Simulation summary

Within transition-state theory on r2SCAN+rVV10, the reaction MoCl5 → MoCl4* + Cl* at a full inhibitor layer of butanal (bound by butanal → C4H7O* + ½ H2; 5.9 per nm²) on clean (110) facet of Mo (1.54 nm² cell, gas at 10 Pa) (remark: not checked against measurements; each molecule is taken to wait as the bound ion; from a constrained structure, not a true saddle; other bonds change too; the adsorbed precursor is ionized, so this holds only at about one per cell; the inhibitors move aside, over an unknown barrier; the product can fall back, so it assumes a further step that takes 1 s; the rate leaves out the wait in a deeper state, so may be far too fast; the top may be a constrained point on the way into the layer; with estimated vibrations) is found to have a lg(r_net / s⁻¹) per site, competing pathways excluded, T = 250 °C of -1.7, a lg(r_net / s⁻¹) per site, competing pathways excluded, T = 400 °C of -2.8 and a lg(r_net / s⁻¹) per site, competing pathways excluded, T = 550 °C of -4.8.

Boron at the silicon position next to an interstitial fluorine atom in alpha-quartz silicon dioxide (P3221, #154) (charge -1, spin 1/2, about C1 symmetry, nucleus: Si with 1 F at 1.64 Å and 4 O at 1.64 to 1.85 Å, 1.66 Å from the atom with the most spin) was studied in r2SCAN on HSE06 geometries, where its integrated spin magnetization in the atom's Voronoi volume equals -0.012 electrons.

A Zn atom (with a share of the trapped electrons; neighbours O at 1.96, 2.01 and 2.21 Å; nearest metal Ga at 2.38 Å; 1.82 Å from the defect) at an O vacancy holding one H (charge -1; as H on metal; the missing O was bonded to 2 Ga and 2 Zn; nearest metals Ga at 1.3 Å, Zn at 1.8 Å, Zn at 2.1 Å, Zn at 3.2 Å and Zn at 3.4 Å) in amorphous Ga-Zn oxide (Ga:Zn = 1:1) was studied in DFT-r2SCAN (remark: a learned potential made the glass; metals trap two of the electrons, and in HSE06 such forms are almost never as stable as charge +1), where its gain ΔNs in sphere-integrated s-state occupation, referenced to the same atom in the defect-free system equals 0.09.

Within HSE06 on r2SCAN geometries, an In atom (bonded to 5 O; 3.09 Å from the defect) at an O vacancy (charge 0; the missing O was bonded to 1 In, 1 Ga and 1 Zn; nearest metals Zn at 1.6 Å, Ga at 1.8 Å, In at 2.5 Å, Zn at 2.6 Å and In at 3.1 Å) in underdense amorphous InGaZnO4 of density 5.24 g/cm³ (remark: such values missed their lab check, which had only other elements; a learned potential made the glass; the sign means little, as η is near 1) is found to have a C_Q (e²qQ/h) of ¹¹⁵In of 165 MHz.

Within HSE06 ΔSCF on r2SCAN geometries, Mg on Hf's site next to Sn on Hf's site in monoclinic HfO2 (P21/c) (charge 0, atom: Mg with 7 O at 2.03 to 2.31 Å, part of the defect) (remark: such values missed their lab check, which had only other elements; the frozen core may make Mg's shifts 10 to 20% too large) is found to have a Mg 2p core-level shift with respect to Mg_Hf in the -2 charge state of 0.63 eV.

[TiF(OH)4(H2O)]- in aqueous media (octahedral, singlet) was studied in ωB97M-V/SMD//B3LYP-D4 with 12 explicit outer waters, where its total charge on the outer waters from IAO population analysis equals -0.31 e.

Within r2SCAN+rVV10, a Cl atom (bonded to Ge; Cl-Ge 2.23 Å) of intact adsorbed GeCl4 on a-Al2O3 functionalized with OH at 7.2 groups/nm² (coverage 0.90 per nm²) (remark: one small patch, and a learned potential made the glass; the surface is metastable, as it has a lower form; a bond of the surface opens) is found to have a height z (z = 0 at the top heavy atom of the adsorbate-free surface) of 0.7 Å.

Within r2SCAN molecular dynamics, one impact of a neutral 5 eV Cl atom on Si(100)-(2×1) surface with all dimers doubly occupied by F (one per dimer atom) (incident along the normal, on a line that passes 1.31 Å from Si 2.5 Å below the top and 0.63 Å from Si 3.9 Å below the top, slab at 0 K, depths below the host's highest atom, negative above it) (remark: one trajectory, not a mean) is found to have a nearest-neighbor distance of the projectile at t = 292.5 fs of 2.12 Å.

Within dielectric-dependent range-separated hybrid r2SCAN, an adatom of Al on free-standing monolayer 2H-MoSe2 (remark: a charge is only barely stable) is found to have a thermodynamically stable charge state with the Fermi level at mid-gap of 1 e, a highest stable charge state of 1 e and a most negative thermodynamically stable charge of -1 e.

initially bare Si0.5Ge0.5(100), with buckled dimers (p(2×2)), after adsorbing 13.1 Br per nm² (1.23 nm² cell) was studied in r2SCAN+rVV10 (remark: a rebuilt layer, which a real surface needn't reach; from a provisional projection; one random arrangement of the alloy), where its mean ICOHP of the intact back bonds to Ge, Si before the modification (lifted surface Si bonded to 1 Br of the added atoms) equals -5.42 eV and its mean ICOHP of the intact back bonds to Ge, Si after the modification (lifted surface Si bonded to 1 Br of the added atoms) equals -5.04 eV.

Within DFT-r2SCAN, the Si-P complex formed by replacing two Cu atoms with one Si and one P in copper (Cu) (Fm-3m, #225) (108-site supercell, 2.89 Å apart, on lattice sites 2.53 Å apart, sharing 4 host neighbours) (remark: this method missed its lab check on indium's pairs in Cu and Ag) is found to have a binding energy of the complex (positive if association is favoured) of -0.236 eV.

Within DFT-r2SCAN, palladium at the indium position in bixbyite indium sesquioxide (S6-symmetric In site, charge +1) is found to have an on-site spring constant k_min of palladium in the most compliant direction of 28.9 eV/Å², a Pd self-force constant in the principal direction of intermediate stiffness of 35.3 eV/Å² and an on-site IFC of Pd (stiffest axis) of 35.3 eV/Å².

the reaction (1/2) Nb2Cl10(cr) → NbCl5(g) (molecular crystal, space group C2/m, 3 formula units per primitive cell) was studied in PBE0-D4//rev-vdW-DF2 (remark: the same calculation in rev-vdW-DF2 missed its lab check on differences between like compounds), where its magnitude of the static lattice energy (vibrations neglected) equals 75.4 kJ/mol and its enthalpy change on sublimation at 298 K equals 70.6 kJ/mol.

Within r2SCAN + Kubo-Greenwood on PBEsol geometries, randomly distributed Y_Al substitutional defects in YAl2 (Fd-3m, #227) (5.9 per 100 lattice sites, or 9% of the Al sites, atoms at rest, averaged over directions) (remark: not checked against measurements) is found to have a residual resistivity ρ0 of 161 μΩ·cm and a ρ_res/c (c = defect concentration) of 27 μΩ cm per % of sites.

Within HSE06 on r2SCAN geometries, an O atom (bonded to 4 Zn at 1.89 to 2.14 Å) in amorphous mixed oxide of indium, gallium and zinc in the atomic proportions 5:1:6 (defect-free, quenched sample 1) (remark: such values missed their lab check; a learned potential made the glass) is found to have a nuclear quadrupole coupling constant C_Q of ¹⁷O of -2.83 MHz.

An interstitial aluminum atom in β-molybdenum disilicide (with the pure elements as reservoirs) was studied in r2SCAN with HSE06 band edges (remark: an unsure finite-size correction; a lower state may be missing; the guest may have taken a host atom's site; not checked against measurements), where its ΔHf (EF = E_VBM + Eg/2) equals 6.65 eV and its equilibrium charge state for a mid-gap Fermi level equals 1 e.

atomic cobalt adsorbed as a layer on Al/Co-terminated CoAl(110) (0.91 nm² cell) was studied in RPBE//rev-vdW-DF2 (remark: not checked against measurements; at best metastable in rev-vdW-DF2; lies above a mixture of thinner and denser layers in rev-vdW-DF2; may include the slab's own magnetism), where its mean energy of formation per adsorbate from Co(s) at 18.6 per nm² equals 0.30 eV.

A Cl atom (bonded to Zr, and to Ti of the surface; Cl-Zr 2.77 Å, Cl-surface Ti 2.64 Å; one of 2 alike) of intact adsorbed ZrCl4 on TiSi2(001) (Strukturbericht C54, clean surface) (coverage 0.64 per nm²) was studied in PBEsol ΔSCF on r2SCAN+rVV10 geometries (remark: its lab check passed, but had no case like this; the thin slab distorts; the surface is metastable, as it has a lower form; partly dissociated, with a bond stretched by over 18%), where its chlorine 2p3/2 electron binding energy below the Fermi level after calibration against a single experimental peak equals 198.71 eV.

Within DFT-r2SCAN, the 12 O atoms (those within 4 Å of the defect) at an O vacancy (charge 0; the missing O was bonded to 1 Ga and 3 Zn; nearest metals Zn at 1.4 Å, Ga at 1.6 Å, Zn at 2.0 Å, Zn at 2.0 Å and Ga at 3.1 Å) in amorphous mixed oxide of indium, gallium and zinc in the atomic proportions 1:3:2 (remark: not checked against measurements; a learned potential made the glass) is found to have an average defect-induced change in the initial-state O 1s binding energy of the same atoms of 0.10 eV.

Within DFT-r2SCAN, substitutional zirconium in ruthenium metal (Ru) (remark: the same calculation in PBEsol missed its lab check) is found to have a minimum principal component of the elastic dipole tensor (positive = expansive) of 13.1 eV, an intermediate eigenvalue of the elastic dipole tensor (positive for lattice expansion) of 13.1 eV and an elastic dipole tensor, max. principal value (> 0 for expansion) of 17.6 eV.

Within ωB97M-V without VV10//ωB97X-D3(BJ), gaseous Pb(OH)4 (name: tetrahydroxolead) (remark: not checked against measurements) is found to have an average static electronic dipole polarizability of 9.22 Å³.

Within ωB97X-D3(BJ), gaseous Rh(CH2CHCHCH2)Cp is found to have a molecular dipole moment of 0.78 D.

Within DFT-r2SCAN, cleavage along the (111) plane of titanium aluminide (TiAl) (P4/mmm, #123) (L10 structure, cut between atomic planes 2.31 Å apart, with Ti and Al outermost on both sides) (remark: r2SCAN probably overstates the clean faces' magnetism) is found to have a rigid decohesion energy at an opening of 1.05 Å of 1.995 J/m2, a rigid decohesion energy at an opening of 1.4 Å of 2.541 J/m2, a rigid decohesion energy at an opening of 1.9 Å of 3.013 J/m2, a rigid decohesion energy at an opening of 2.6 Å of 3.325 J/m2, a rigid decohesion energy at an opening of 3.6 Å of 3.472 J/m2 and a decohesion energy for complete rigid separation of 3.518 J/m2.

Within CCSD(T)//PBE0-D3(BJ), the gas-phase reaction AlHMe2 → AlMe + CH4 (remark: not checked against measurements) is found to have an enthalpy of activation, ΔH‡, at T = 298 K for one step of 305.7 kJ/mol.